First-principles data

[HSEsol+SOC] HfPd2In (space group P4/mmm), -0.8% (001) biaxial strain: theoretical bandgap = 0.0 eV [lab value: unstrained HfPd2In (Heusler, Fm-3m): band gap = 0 eV (a metal, no gap)]
[DFT-r2SCAN] Sr4O3 (space group R-3m), pressurized to 4 GPa: theoretical bandgap = 0.0 eV
[DFT-r2SCAN] Zr2Nb2Si3 (space group C2/m): theoretical bandgap = 0.0 eV
[DD-RSH-CAM] high-pressure clinoenstatite (magnesium metasilicate) (space group C2/c), -1% (100) biaxial strain: theoretical bandgap = 9.0 eV [lab value: unstrained MgSiO3 (enstatite, Pbca): band gap = 8.8 eV (300 K, normal-incidence specular reflectance)]
[DFT-PBEsol] Ag2CdGeTe4 (space group I-42m), ε_[100] = -4.5%, uniaxial: theoretical bandgap = 0.0 eV
[HSE12] Pb2CdO3 (space group I4/mmm): theoretical bandgap = 2.3 eV
[DFT-HSE06] LuIn2Ga2N5 (space group Immm): theoretical bandgap = 1.7 eV
[DFT-r2SCAN] potassium hexafluoroantimonate(V) (space group R-3): theoretical bandgap = 6.0 eV
[DFT-HSE06] monoclinic nickel(II) tungstate, pressurized to 2 GPa: theoretical bandgap = 3.3 eV [lab value: NiWO4 (wolframite, P2/c) at ambient pressure: band gap = 2.97 eV]
[r2SCAN+D3(BJ)] CS14 (space group R-3m), pressurized to 2 GPa: theoretical bandgap = 2.5 eV
[HLE17] K2Ag3Br5 (space group C2/m): theoretical bandgap = 3.6 eV
[DFT-r2SCAN] HfZrGe2O8 (space group C2/m): theoretical bandgap = 2.1 eV